Crystal & Space group & Case & Functional & Remark & Result \\
\hline
amorphous In-Zn oxide (In:Zn = 1:5) & - & O atom (neighbours Zn at 1.96 Å (which has 4 O), Zn at 1.98 Å (4 O), Zn at 2.06 Å (5 O), In at 2.23 Å (6 O)), defect-free, quenched sample 3, 1 eV broadening, energy scale calibrated to ZnO's measured peak & r2SCAN with a full core hole & not checked against measurements; a learned potential made the glass & O K-edge absorption cross section at the 1st of 2 peaks 0.90 Mb; O K-edge absorption cross section at the 2nd of 2 peaks 1.09 Mb \\
AlN(10-10), with one NH2 on each top Al and one H on each top N & - & surface N atom (bonded to 2 H and Al, and to W of the adsorbate; donating an H bond to N; 0.2 Å above the adsorbate-free surface's top heavy atom) beside reacted WF6 (split into F5H2NW (with NH2 from the slab, on N) and F (on Al)), coverage 1.08 per nm² & r2SCAN+rVV10 & other products may be lower & length of the shortest nitrogen–hydrogen bond 1.02 Å; maximum bond distance r$_{max}$(N–H) 1.04 Å; bond length d(N-Al) 1.92 Å; bond length between surface N and adsorbate W 2.26 Å; donated H-bond length (H···N) 2.04 Å \\
indium phosphide (InP) & #216 & S_P substitutional defect at a 30° Shockley partial with In core, Burgers vector 1/6⟨112⟩, line along ⟨110⟩, glide plane (111), core structure: glide set, with its core atoms paired along the line, one defect per 16.7 Å of line & r2SCAN & this method missed its lab check in Si; includes the potential of a charged line, which depends on the cell & dislocation binding energy of the defect with charge +1, positive if attractive 0.37 eV \\
wurtzite GaN & P63mc & As on N's site next to B on Ga's site, charge +4, C1 symmetry & PBEsol at r2SCAN's lattice & further local modes may be missing & average distance between the defect B atom and 2 neighboring N atoms 1.461 Å \\
Cl loss from MoCl$_{5}$* to give MoCl$_{4}$* and Cl* on the Si-terminated (112) facet of tetragonal-phase MoSi$_{2}$ already covered by 4.8 Cl adatoms per nm² & - & in-plane cell area 1.24 nm² & harmonic transition-state theory on r2SCAN+rVV10//rev-vdW-DF2 & the same calculation in rev-vdW-DF2 missed its lab check on clean surfaces' barriers; the surface itself rearranges; the layer rearranges into a higher form than its reference, and a lower one may exist; may be too fast, as any rise to the separated fragments isn't counted & log10 of the reactive uptake coefficient at 300 °C, excluding site blocking by the layer 0.0 \\
hexagonal La$_{2}$O$_{3}$, clean (0001) surface & - & etch step Cl2(g) → Cl (on 1 La) + Cl (on 2 La and 1 O) (Cl2 breaking its Cl-Cl bond), simulation cell of 1.20 nm² & r2SCAN+rVV10 & the molecule's bond ends only stretched, and its full parting wasn't followed; charges from the smooth valence density & total QTAIM charge of the gas-derived atoms with the reaction products adsorbed -0.53 e \\
hafnia (HfO$_{2}$) & #29 & tantalum substitutional on hafnium neighboring a scandium substitutional on hafnium, charge -1, spin 1/2, about C1 symmetry, nucleus: Hf with 7 O at 2.03 to 2.26 Å, 3.41 Å from the atom with the most spin & HSE06 & hardly checked against measurements for such a metal; the electron may be partly the host's own; the isotropic part lacks core polarization & hafnium-177 hyperfine interaction tensor eigenvalue closest to zero 6.43 MHz; intermediate-magnitude principal value of the ¹⁷⁷Hf hyperfine tensor 7.04 MHz; hafnium-177 hyperfine interaction tensor eigenvalue farthest from zero 7.54 MHz \\
*Rh(CH$_{2}$CHCH$_{2}$)(CO)$_{2}$ → *Rh(CH$_{2}$CHCH$_{2}$)(CO) + *CO on Rh(111) (CO precoverage 7.9 nm⁻²) & - & in-plane cell area 1.01 nm² & harmonic transition-state theory on rev-vdW-DF2 & this method missed its lab check on clean surfaces' barriers; may be too fast, as any rise to the separated fragments isn't counted & log10(k$_{1}$/s⁻¹), forward step, T = 200 °C 9.3; log10(k$_{1}$/s⁻¹), forward step, T = 300 °C 9.9; log10(k$_{1}$/s⁻¹), forward step, T = 400 °C 10.4; log10 of the reactive uptake coefficient at 300 °C, excluding site blocking by the layer 0.0 \\
bare (110) face of In$_{0.5}$Ga$_{0.5}$As & - & C atom (bonded to H, N and C; one of 2 alike) of intact adsorbed pyridine, surface coverage 0.69 nm⁻² & r2SCAN ΔSCF on r2SCAN+rVV10 geometries & not checked against measurements; the alloy is an ordered stand-in & initial-state part of the C 1s shift (relative to C bonded to H, N and C in gaseous pyridine) 1.69 eV \\
protonolysis reaction TaI$_{5}$ + HN(CH$_{3}$)$_{2}$ → Ta(N(CH$_{3}$)$_{2}$)I4 + HI in the gas phase & - & - & ωB97X-D3(BJ) & - & interatomic distance R(Ta-N) of the newly created bond in the first product 1.90 Å; BO_Mayer(Ta–N) of the new bond in product 1 1.38; Ta Hirshfeld charge (first product) 0.45 e; d(H–I) of the new bond in the second product 1.61 Å; Mayer bond order (MBO) of the newly formed H–I bond in the second product 0.99 \\
bare amorphous InGaZnO$_{4}$ substrate & - & N atom (bonded to 2 C and Ta, and to Zn of the surface) of intact adsorbed Ta(NMe2)5, surface coverage 0.86 nm⁻² & r2SCAN ΔSCF on r2SCAN+rVV10 geometries & not checked against measurements; one small patch, and a learned potential made the glass; partly dissociated, with a bond stretched by over 18%; at best metastable, as a reacted form is lower; a bond of the surface opens & N 1s core-level shift referenced to N with 2 C neighbours and one Ta neighbour in Ta(NMe2)5 vapour, averaged over 5 such atoms 0.80 eV; initial-state N 1s binding energy shift vs. N bonded to 2 C and Ta in gas-phase Ta(NMe2)5, mean of 5 such atoms 1.79 eV; final-state component of the N 1s XPS shift relative to N with 2 C and Ta neighbors in gaseous pentakis(dimethylamido)tantalum, a mean over 5 such atoms -0.99 eV \\
Si–P rupture in SiF$_{3}$–PH$_{2}$ by OH⁻ in aqueous medium (cluster model, Si:P) & - & 1 M etchant, 3 more waters treated explicitly, associative channel & LC-ωPBE-D3(BJ)/SMD//B3LYP-D4 & this method missed its lab check & Gibbs free energy of the reactant complex relative to the separated reactants at 25 °C 32.4 kJ/mol; free energy of intermediate 1 (adduct) at 25 °C with respect to the separated reactants -71.3 kJ/mol; relative free energy of TS2 at 25 °C (Si-P cleavage, separated reactants taken as zero) -2.6 kJ/mol; Gibbs free energy change at 25 °C from the separated reactants to the second intermediate, with the bond broken and a new group bonded to the central atom -22.8 kJ/mol; Gibbs free energy change from the separated reactants to the product complex at 25 °C -151.3 kJ/mol \\
near-interfacial V_Si center in a Si$_{3}$N$_{4}$-on-Si(001) stack & - & 2.5 Å deep on the Si side of interface 1, 4 Si bonds at the site & HSE06 & one site in one model; the carrier is trapped on other atoms nearby; its rebonding leaves an atom further out short of a bond & net magnetic moment (spin only) in charge state -1 1 Bohr magnetons; minimum silicon–silicon separation across the vacancy in the -1 charge state 2.45 Å; largest atomic Hirshfeld spin population, on Si, charge state -1 0.40 Bohr magnetons \\
amorphous ternary oxide containing gallium and zinc in a mole ratio of 1 to 2 & - & O atom (neighbours Ga at 1.77 Å (which has 3 O), Zn at 1.98 Å (4 O), Zn at 2.04 Å (4 O); 3.35 Å from the defect) at an O vacancy (charge +2; the missing O was bonded to 1 Ga and 2 Zn; nearest metals Zn at 1.7 Å, Ga at 2.6 Å, Zn at 3.1 Å, Zn at 3.2 Å and Ga at 3.3 Å) & HSE06 on r2SCAN geometries & such values missed their lab check; a learned potential made the glass & ¹⁷O quadrupolar coupling constant C_Q 6.24 MHz; quadrupolar asymmetry parameter η$_{Q}$ 0.24 \\
near-interface V_Ga-2H complex at Al$_{2}$O$_{3}$ on GaN(0001) & - & d = 0.8 Å into GaN, interface 1: Ga-polar GaN(0001)/Al$_{2}$O$_{3}$ & r2SCAN & one site in one model; not checked against measurements & passivation energy gain relative to 2 free H atoms (positive = bound), for charge -1 both with and without the added atoms 9.60 eV; energy to remove 2 H atoms to the free-atom limit, Fermi level at the GaN midgap 9.60 eV \\
amorphous In-Ga-Zn oxide (In:Ga:Zn = 2:3:1) & - & metal atom (of those within 4 Å) whose 1s level changes most at an O vacancy (charge +2) & LAK on r2SCAN geometries & such values missed their lab check; a learned potential made the glass; some sites include a lasting rearrangement of the glass & maximum magnitude of C_Q(⁷¹Ga) over 18 such Ga sites 65.0 MHz; SD (1σ) of absolute ⁷¹Ga C_Q values (18 Ga sites) 15.6 MHz \\